{"compound": "ordered Ga₀.₂₅Al₀.₇₅P₀.₅As₀.₅(11-20) surface", "space_group": "No. 156", "system": "film thickness 3.9 Å", "method": "HSE06 hybrid DFT", "EA [eV]": 3.48}
{"compound": "LiC₂HO₂(0 1 0) surface", "space_group": "No. 2", "system": "film thickness 14.1 Å", "method": "HSE06@PBE", "EA [eV]": 2.76}
{"compound": "Al₂GeMgN₄(1 0 0) surface", "space_group": "No. 121", "system": "film thickness 11.3 Å", "method": "N12-SX", "EA [eV]": 5.53}
{"compound": "InAl3Sb4", "space_group": "R3m", "system": "(11-20) surface, 6.6 Å film", "method": "r2SCAN meta-GGA", "EA [eV]": 4.74}